DFT results

TiTaC2 (space group P2/m), -0.75% uniaxial strain along [001] by r2SCAN -> density of states within about 0.4 eV of the Fermi level 0.271 states/eV per atom, energy relative to the unstrained cell 0.950 meV/atom, uniaxial stress, positive in tension -3.798 GPa
Ti₂Hf₃Nb₂C₇ (space group Imm2), +1.5% biaxial strain in the (001) plane, other dimensions held by PBEsol -> density of states within about 0.4 eV of the Fermi level 0.250 states/eV per atom, energy relative to the unstrained cell 10.19 meV/atom, mean in-plane stress, positive in tension 9.562 GPa
PdIr3GeSi (space group Pmma) by r2SCAN -> density of states within about 0.4 eV of the Fermi level 0.527 states/eV per atom
Nb₃Ru₂Al₇ (space group Fmmm) by SCAN -> density of states within about 0.4 eV of the Fermi level 0.647 states/eV per atom
ordered W₀.₅Mo₀.₅Te₂ (space group P2₁/m), +2.25% shear strain between [100] and [010] by PBE+D3(BJ) -> density of states within about 0.4 eV of the Fermi level 0.334 states/eV per atom, energy relative to the unstrained cell 2.060 meV/atom, shear stress 1.203 GPa
AsVSe2Te2 (space group P2/m) by LDA -> density of states within about 0.4 eV of the Fermi level 0.482 states/eV per atom, largest spin moment on one atom 0.882 μB
Ba4ScSbTa2O12 (space group P4/mmm) by r2SCAN -> density of states within about 0.4 eV of the Fermi level 0.127 states/eV per atom
Fe₃CoPd₃Ni₅ (space group Pmm2) by r2SCAN -> density of states within about 0.4 eV of the Fermi level 0.587 states/eV per atom, spin polarisation near the Fermi level -53.90 %, largest spin moment on one atom 3.327 μB
Ti3Co2Ni2Si5 (space group Pmm2), +1% biaxial strain in the (001) plane by PBEsol -> density of states within about 0.4 eV of the Fermi level 0.421 states/eV per atom
Ta₃V₈W (space group R3m), +2.4% biaxial strain in the (0001) plane, other dimensions held by PBE -> density of states within about 0.4 eV of the Fermi level 0.873 states/eV per atom, energy relative to the unstrained cell 22.23 meV/atom, mean in-plane stress, positive in tension 9.714 GPa
In₂GaAsSb₂ (space group C2), C2 order with 56% unlike pairs by vdW-DF-cx -> density of states within about 0.4 eV of the Fermi level 0.523 states/eV per atom, energy relative to the Imm2 order 4.726 meV/atom
Ti3O (space group P312), -1% biaxial strain in the (0001) plane by PBEsol -> density of states within about 0.4 eV of the Fermi level 0.621 states/eV per atom, energy relative to the unstrained cell 2.843 meV/atom, mean in-plane stress, positive in tension -3.469 GPa
RuCoPd₂Si₈ (space group P2/m), at 2.5 GPa by PBEsol -> density of states within about 0.4 eV of the Fermi level 0.284 states/eV per atom
Co3Ni5Si8 (space group Pm), +2% uniaxial strain along [001] by RPBE -> density of states within about 0.4 eV of the Fermi level 0.348 states/eV per atom
AgCuAs₂S₂ (space group Pmn2₁), +0.5% biaxial strain in the (001) plane by LDA -> density of states within about 0.4 eV of the Fermi level 0.090 states/eV per atom
TaSiC₂ (space group P3m1) by r2SCAN -> density of states within about 0.4 eV of the Fermi level 0.286 states/eV per atom